- FePt5 (C2/m): r²SCAN elastic constant C11 333 GPa, elastic constant C12 206 GPa, elastic constant C13 212 GPa, elastic constant C22 391 GPa, elastic constant C23 158 GPa, elastic constant C33 389 GPa
- monoclinic RbTl2BSe3 (#11): r²SCAN non-SOC r2SCAN band gap 1.47 eV
- orthorhombic FeIrB (#43): r²SCAN saturation magnetization 0.97 T, DOS spin polarization at E_F -54 %
- monoclinic Ca2HfTiAs4 (#10): r²SCAN hafnium 5d occupation number per atom 2.8, titanium 3d occupation number per atom 2.7, mean energy of the filled titanium 3d states measured from the Fermi level -2.43 eV, arsenic 4s occupation number per atom 1.7, mean energy of the filled arsenic 4s states measured from the Fermi level -10.66 eV, arsenic 4p occupation number per atom 4.2